Calculated properties

When a Zn atom (bonded to 3 O; to 4 O without the defect; 3.60 Å from the defect) at an O vacancy (charge +2; the missing O was bonded to 1 Ga and 3 Zn; nearest metals Zn at 2.0 Å, Zn at 2.4 Å, Zn at 2.6 Å, Ga at 2.6 Å and Zn at 3.0 Å) in amorphous Ga-Zn-O with Ga:Zn = 1:5 is calculated with r²SCAN (remark: such values missed their lab check; a learned potential made the glass), the zinc-67 quadrupolar coupling C_Q is 48.4 MHz and the quadrupolar asymmetry parameter ηQ is 0.24.